DFT results

| Crystal | System | Theory | Remark | FS segregation energy with the solute in its most stable site on either fracture surface, substitutional site in bulk Cu as zero (negative = bound) [eV] |
|---|---|---|---|---|
| fcc Cu Σ11 (113)[1-10] symmetric tilt grain boundary containing F solute | one solute per 0.85 nm² of boundary area | r²SCAN | not checked against measurements | -2.79 |